First-principles data

crystal & space group & system & method & remark & mean electron mass [electron masses] \\
\hline
CaBi$_{2}$F$_{8}$ & I4/mmm, No. 139 & - & DFT (r2SCAN) & - & 0.53 \\
Na$_{2}$Ta$_{2}$SeS$_{3}$ & P3m1, No. 156 & - & DFT (PBEsol) & - & 0.48 \\
Ba$_{2}$PN$_{3}$ & P$\bar{1}$, No. 2 & - & r2SCAN+D3(BJ)-ATM+SOC & - & 0.67 \\
Cs2PtHgBr6 & I4/mmm & - & DFT (PBEsol) & - & 0.13 \\
BeNaAgSnSe$_{4}$ & I$\bar{4}$, No. 82 & - & MS0 & - & 0.17 \\
InSiS$_{3}$ & P$\bar{3}$1m, No. 162 & - & HLE17 & - & 0.30 \\
Sr2GeSe4 & Ama2 & - & DFT (r2SCAN) & - & 0.47 \\
K$_{2}$AuI$_{5}$ & C2/m, No. 12 & - & hybrid DFT (HSE06) & - & 0.18 \\
Pb$_{2}$GeO$_{4}$ (lead orthogermanate) & Pmc2$_{1}$, No. 26 & - & DFT (PBEsol) & - & 0.34 \\
Ga$_{2}$SiO$_{5}$ & Cmcm, No. 63 & - & hybrid DFT (HSE06) & - & 0.35 \\
Cu$_{2}$SbPS$_{6}$ & Cm, No. 8 & - & DFT (PBEsol) & doubtful: the gap is so narrow that the bands may be inverted & 1.10 \\
Al$_{4}$Se$_{3}$STe$_{2}$ & Cm, No. 8 & - & DFT (r2SCAN) & doubtful & 0.42 \\
Rb$_{2}$SrZn$_{2}$Se$_{2}$S$_{2}$ & Cm, No. 8 & - & DFT (r2SCAN) & - & 0.28 \\
Ag$_{3}$ScAl$_{2}$O$_{6}$ & C2/m, No. 12 & - & r2SCAN+rVV10 & - & 0.52 \\
WSSe & Pmma, No. 51 & free-standing 2D crystal, 4-layer stack & r2SCAN+D3(BJ) & doubtful & 0.45 \\
NaMg$_{2}$AlSe$_{4}$ & I$\bar{4}$2m, No. 121 & - & BLYP+D3 & - & 0.21 \\
AgNCO & P2$_{1}$/m, No. 11 & free-standing 2D crystal, 2-layer stack & HISS & - & 0.93 \\
TlHgInBr$_{6}$ & P312, No. 149 & - & SOGGA11 & doubtful: it relaxed to a cell whose proportions differ from the given one's by over 8% & 1.00 \\
InGa2Al2Sb5 & Cm & - & DFT (r2SCAN) & - & 0.06 \\
InGaSSe & P3m1, No. 156 & free-standing 2D crystal, 2-layer stack & HISS & - & 0.20 \\
SrI2 & R-3m & sheet, 2 layers & mBEEF & - & 0.64 \\
K$_{2}$MgGeS$_{4}$ & I$\bar{4}$2m, No. 121 & - & DFT (r2SCAN) & - & 0.74 \\
MgCuP & P6$_{3}$mc, No. 186 & - & DFT (PBEsol) & - & 0.34 \\
CaZn2TeO6 & R3 & - & DFT (r2SCAN) & - & 0.34 \\
SiSe$_{2}$ (silicon diselenide) & P$\bar{4}$m2, No. 115 & free-standing 2D crystal, 3-layer stack & SCAN+rVV10 & - & 0.25 \\
GdNbO$_{4}$ (gadolinium niobate) & C2/c, No. 15 & - & DFT (r2SCAN) & doubtful & 1.25 \\
Cs2TlVSe4 & I-42m & - & DFT (PBEsol) & - & 1.28 \\
CsBeBr$_{3}$ & Cmc2$_{1}$, No. 36 & - & DFT (PBEsol) & - & 0.34 \\
MgCd$_{2}$SSe$_{2}$ & Imm2, No. 44 & - & HLE17 & - & 0.21 \\
SrCa$_{3}$Sn$_{2}$O$_{8}$ & Amm2, No. 38 & - & DFT (PBEsol) & - & 0.36 \\
HfTeSe$_{4}$ & P2/m, No. 10 & free-standing 2D crystal, 3-layer stack & r2SCAN+D3(BJ) & - & 0.17 \\
Al$_{2}$S$_{3}$ (aluminium sulfide) & Cmc2$_{1}$, No. 36 & - & r2SCAN+D3(BJ) & - & 0.56 \\